Simulation summary

When a single H substituting for one O in amorphous In–Ta oxide of composition In:Ta = 5:1 (two H–In bonds (1.77 Å, 2.12 Å), first O neighbour of H at 2.44 Å, defect in the -1 charge state) is calculated with r²SCAN (remark: a learned potential made the glass; this method's wavenumbers just missed their lab check), the highest hydrogen mode frequency, harmonic is 1612 cm^-1 and the net atomic charge of H from Bader analysis is -0.43 e. When interstitial H in amorphous In-Zn oxide (In:Zn = 5:1) (charge -1, with H bonded to Zn at 1.74 Å, In at 2.17 Å, In at 2.36 Å, and 2.69 Å from the nearest O) is calculated with r²SCAN (remark: a learned potential made the glass; this method's wavenumbers just missed their lab check), the highest hydrogen mode frequency, harmonic is 1234 cm^-1 and the net atomic charge of H from Bader analysis is -0.50 e. We ran r²SCAN on interstitial H in amorphous In-Si-Zn oxide (In:Si:Zn = 3:1:2) (charge -1, with H bonded to Zn at 1.59 Å, In at 1.91 Å, and 2.51 Å from the nearest O) (remark: a learned potential made the glass; this method's wavenumbers just missed their lab check) and found that its highest hydrogen mode frequency, harmonic is 1748 cm^-1 and its net atomic charge of H from Bader analysis is -0.41 e. When hydrogen interstitial (H_i) in a-In-Mg-Zn-O with In:Mg:Zn = 3:1:2 (two H–In bonds (1.88 Å, 2.07 Å), first O neighbour of H at 2.57 Å, defect in the -1 charge state) is calculated with r²SCAN (remark: a learned potential made the glass; this method's wavenumbers just missed their lab check), the highest hydrogen mode frequency, harmonic is 1353 cm^-1 and the net atomic charge of H from Bader analysis is -0.47 e. When a single H substituting for one O in amorphous In–Nb oxide of composition In:Nb = 5:1 (two H–In bonds (1.73 Å, 2.36 Å), first O neighbour of H at 2.60 Å, defect in the +1 charge state) is calculated with r²SCAN (remark: a learned potential made the glass; this method's wavenumbers just missed their lab check), the highest hydrogen mode frequency, harmonic is 1708 cm^-1 and the net atomic charge of H from Bader analysis is -0.36 e. We ran r²SCAN on hydrogen interstitial (H_i) in a-In-Ga-Sn-O with In:Ga:Sn = 1:1:1 (two H–In bonds (1.77 Å, 2.10 Å), first O neighbour of H at 2.25 Å, defect in the -1 charge state) (remark: a learned potential made the glass; this method's wavenumbers just missed their lab check) and found that its highest hydrogen mode frequency, harmonic is 1649 cm^-1 and its net atomic charge of H from Bader analysis is -0.41 e. We ran r²SCAN on H_O (one H on an O site) in amorphous In-W-Zn oxide with In:W:Zn = 3:1:2 (two H–In bonds (1.82 Å, 2.06 Å), first O neighbour of H at 2.84 Å, defect in the -1 charge state) (remark: a learned potential made the glass; this method's wavenumbers just missed their lab check) and found that its highest hydrogen mode frequency, harmonic is 1527 cm^-1 and its net atomic charge of H from Bader analysis is -0.44 e. We ran r²SCAN on a single H substituting for one O in amorphous In–Ge oxide of composition In:Ge = 5:1 (-1 charge state, H coordinated by three In (1.81, 2.39, 2.40 Å) and 2.73 Å from the closest O) (remark: a learned potential made the glass; this method's wavenumbers just missed their lab check) and found that its highest hydrogen mode frequency, harmonic is 1479 cm^-1 and its net atomic charge of H from Bader analysis is -0.45 e. We ran r²SCAN on interstitial H in amorphous In-Ga oxide (In:Ga = 3:1) (charge -1, with H bonded to Ga at 1.57 Å, In at 2.37 Å, and 2.61 Å from the nearest O) (remark: a learned potential made the glass; this method's wavenumbers just missed their lab check) and found that its highest hydrogen mode frequency, harmonic is 1874 cm^-1 and its net atomic charge of H from Bader analysis is -0.43 e. We ran r²SCAN on interstitial H in amorphous SnO2 (charge -1, with H bonded to Sn at 1.69 Å, and 2.43 Å from the nearest O) (remark: a learned potential made the glass; this method's wavenumbers just missed their lab check) and found that its highest hydrogen mode frequency, harmonic is 2032 cm^-1 and its net atomic charge of H from Bader analysis is -0.27 e.